When layered hexagonal (held flat) GaN with Sc on 33.3% of the cation sites (clamped to the wurtzite phase's (0001) plane at -1% biaxial strain, one quasi-random Ga32Sc16N48 cell) is calculated with r2SCAN (remark: not checked against measurements), the unit-cell dimension a is 3.271 Å and the cell length c is 4.979 Å.